r2SCAN+D3(BJ) run on O1-CoO2 (space group P-3m1), sheet, 3 layers finished: cleavage energy E_cl = 0.4 J m⁻²